Calculated properties

When holes in Pb9TiO11 (P4) is calculated with r2SCAN + SOC, the thermoelectric power (TEP) at 900 K with doping of 1e+18 per cubic centimetre is 731 μV/K, the thermoelectric power (TEP) at 900 K with doping of 1e+19 per cubic centimetre is 532 μV/K, the thermoelectric power (TEP) at 900 K with doping of 1e+20 per cubic centimetre is 334 μV/K and the thermoelectric power (TEP) at 900 K with doping of 1e+21 per cubic centimetre is 141 μV/K.

We ran HSE06 + SOC on p-type carriers in scheelite-type ZnSrF4 (remark: The holes are so heavy that they may hop rather than move in bands, which the calculation assumes) and found that its thermoelectric power (TEP) at 900 K with doping of 1e+18 per cubic centimetre is 870 μV/K, its thermoelectric power (TEP) at 900 K with doping of 1e+19 per cubic centimetre is 672 μV/K, its thermoelectric power (TEP) at 900 K with doping of 1e+20 per cubic centimetre is 474 μV/K and its thermoelectric power (TEP) at 900 K with doping of 1e+21 per cubic centimetre is 279 μV/K.

We ran r²SCAN on MgNb2O6 (Pbcn) (at 300 K) and found that its median heat-carrier MFP is 37 nm, its median heat-carrier speed is 3.4 km/s and its κ-weighted median phonon relaxation time is 10 ps.

When rock-salt lead selenide (Fm-3m) is calculated with r2SCAN+rVV10, the square root of the per-axis mean-square displacement (MSD) of Pb at 0 K is 0.040 Å and the square root of the per-axis mean-square displacement (MSD) of Se at 0 K is 0.047 Å.